DFT results

- BiMoO₄ (Cmcm, orthorhombic): Boltzmann equation in r²SCAN (remark: without scattering by electrons; metallic, and in good metals electrons carry most of the heat; the lattice part leaves out scattering by electrons, so may be too high) ratio of the largest to the smallest principal lattice thermal conductivity at 300 K calculated with r2SCAN 3.24, lowest directional κL at 300 K (r2SCAN) 2.15 W/(m·K), isotropic average of the lattice thermal conductivity tensor at 300 K (Boltzmann transport, r2SCAN meta-GGA) 4.11 W/(m·K)